DFT results

crystal & symmetry & system & theory & remark & net magnetic moment μ [μB/atom] \\
\hline
BaGd & Pm-3m, #221 & - & r2SCAN meta-GGA & - & 4.0 \\
FeCoPt2 & Cmmm & - & DFT-LDA & - & 1.4 \\
Mn2Pt3Ni3 & P4mm & +3% uniaxial strain along [100] & r2SCAN meta-GGA & - & 1.3 \\
MnSe2Zn & P3m1, #156 & -2.4% biaxial strain in (11-20), no Poisson relaxation & AM05 & - & 1.2 \\
CSTl2V & P-6m2, #187 & ferromagnetic configuration & DFT (PBE) & doubtful & 0.2 \\
FeMnO5Ti & Cm, #8 & - & DFT (PBEsol) & - & 0.0 \\
MnO2 & Fd-3m, #227 & ferromagnetic (001) sheets with alternating magnetization & LDA+U & - & 0.0 \\
GeMn4O7 & P6_3, #173 & - & r2SCAN meta-GGA & - & 0.0 \\